| compound | space group | theory | result |
|---|---|---|---|
| Gd2Ni2Cu | Immm | r2SCAN meta-GGA | states at the Fermi level per eV per atom of its element (Gd 5d) 0.93; states at the Fermi level per eV per atom of its element (Gd 4f) 0.034; states at the Fermi level per eV per atom of its element (Ni 3d) 0.39; states at the Fermi level per eV per atom of its element (Cu 3d) 0.12 |
| Mg2CoB6 | Pbam | r2SCAN meta-GGA | states at the Fermi level per eV per atom of its element (Co 3d) 0.52; states at the Fermi level per eV per atom of its element (B 2p) 0.15 |
| La3Y4S8 | C2/m | r2SCAN meta-GGA | states at the Fermi level per eV per atom of its element (La 5d) 0.55; states at the Fermi level per eV per atom of its element (La 4f) 0.15; states at the Fermi level per eV per atom of its element (Y 4d) 0.62; states at the Fermi level per eV per atom of its element (S 3p) 0.053 |
| SnSb | I4mm | r²SCAN+rVV10 | states at the Fermi level per eV per atom of its element (Sn 5s) 0.095; states at the Fermi level per eV per atom of its element (Sn 5p) 0.21; states at the Fermi level per eV per atom of its element (Sb 5s) 0.034; states at the Fermi level per eV per atom of its element (Sb 5p) 0.26 |
| Mg3Ag2Au | P-3m1 | r2SCAN meta-GGA | states at the Fermi level per eV per atom of its element (Ag 4d) 0.024; states at the Fermi level per eV per atom of its element (Au 5d) 0.039 |
| ordered Sr0.5Ca0.5Zn | Pmc21 | r2SCAN meta-GGA | states at the Fermi level per eV per atom of its element (Sr 4d) 0.91; states at the Fermi level per eV per atom of its element (Ca 3d) 0.61; states at the Fermi level per eV per atom of its element (Zn 3d) 0.006 |
| Sc2NbRh5B2 | P4/mbm | r2SCAN meta-GGA | states at the Fermi level per eV per atom of its element (Sc 3d) 0.23; states at the Fermi level per eV per atom of its element (Nb 4d) 0.63; states at the Fermi level per eV per atom of its element (Rh 4d) 0.34; states at the Fermi level per eV per atom of its element (B 2p) 0.16 |
| SrNiZn | P-6m2 | r2SCAN meta-GGA | states at the Fermi level per eV per atom of its element (Sr 4d) 0.40; states at the Fermi level per eV per atom of its element (Ni 3d) 0.40; states at the Fermi level per eV per atom of its element (Zn 3d) 0.009 |
| Ag3Te2Se | Immm | r2SCAN meta-GGA | states at the Fermi level per eV per atom of its element (Ag 4d) 0.18; states at the Fermi level per eV per atom of its element (Te 5s) 0.011; states at the Fermi level per eV per atom of its element (Te 5p) 0.88; states at the Fermi level per eV per atom of its element (Se 4p) 0.79 |
| Mg8Rh4B | Fd-3m | r2SCAN meta-GGA | states at the Fermi level per eV per atom of its element (Rh 4d) 0.38; states at the Fermi level per eV per atom of its element (B 2p) 0.44 |
| Sc3Zn8 | Immm | r2SCAN meta-GGA | states at the Fermi level per eV per atom of its element (Sc 3d) 1.13; states at the Fermi level per eV per atom of its element (Zn 3d) 0.013 |
| SrCu3Ag2 | P6/mmm | r2SCAN meta-GGA | states at the Fermi level per eV per atom of its element (Sr 4d) 0.59; states at the Fermi level per eV per atom of its element (Cu 3d) 0.12; states at the Fermi level per eV per atom of its element (Ag 4d) 0.045 |